Computed values

MACE-MPA-0 (machine-learned potential) run on orthorhombic gallium sesquioxide (space group Pbcn) finished: softest optical mode frequency at q = 0 (negative if unstable) = 130.5 cm⁻¹
HSE run on tetragonal Au₂Ge₂Y (space group I4/mmm) finished: softest optical mode frequency at q = 0 (negative if unstable) = 34.72 cm⁻¹
PET-OMat-S (machine-learned potential) run on SrCoSi (space group P4/nmm) finished: softest optical mode frequency at q = 0 (negative if unstable) = 82.45 cm⁻¹
rVV10 run on monoclinic Pt₂Se₅TeTi (space group Cm) finished: softest optical mode frequency at q = 0 (negative if unstable) = 35.75 cm⁻¹
PET-MAD-S 1.6 (machine-learned potential) run on monoclinic P₃Se₂TeY₆ (space group C2/m), on the lattice of Sc6P3TeSe2 finished: softest optical mode frequency at q = 0 (negative if unstable) = 84.63 cm⁻¹
r²SCAN run on hexagonal CuIn (space group P6₃/mmc), +3% uniaxial strain along [1-100] finished: softest optical mode frequency at q = 0 (negative if unstable) = 102.2 cm⁻¹
SevenNet-l3i5 (machine-learned potential) run on monoclinic C₄N₄PbS₄Sr (space group C2) finished: softest optical mode frequency at q = 0 (negative if unstable) = 27.57 cm⁻¹
PET-OMat-S (machine-learned potential) run on orthorhombic Nb₂Ta (space group Cmmm) finished: softest optical mode frequency at q = 0 (negative if unstable) = 86.46 cm⁻¹
LC-ωPBE run on rhombohedral F₆Li₂MoNa (space group R3̄), -1.5% uniaxial strain along [0001] finished: softest optical mode frequency at q = 0 (negative if unstable) = 113.4 cm⁻¹
GGA-PBEsol run on tetragonal Al₂TiW₅ (space group P4̄m2) finished: softest optical mode frequency at q = 0 (negative if unstable) = 105.9 cm⁻¹, phonon-limited in-plane resistivity ρab at 300 K = 84.54 micro-ohm cm, phonon-limited resistivity along the c axis at 300 K = 45.60 micro-ohm cm, λ = 0.495, electronic mean free path at T = 300 K = 3.690 nm
HSE run on cubic AsCs₂F₆Rb (space group Fm3̄m), +1.6% uniaxial strain along [110], other dimensions held finished: softest optical mode frequency at q = 0 (negative if unstable) = -84.38 cm⁻¹
AM05 run on Pb2AlTaO6 (space group Fm-3m) finished: softest optical mode frequency at q = 0 (negative if unstable) = -42.62 cm⁻¹